At the r²SCAN+rVV10 level, potassium chloroplatinate (K₂PtCl₆) (I4/m, No. 87) shows a mean Bader atomic volume of potassium of 21.0 Å^3, a mean Bader atomic volume of platinum of 14.1 Å^3 and a mean Bader atomic volume of chlorine of 28.2 Å^3.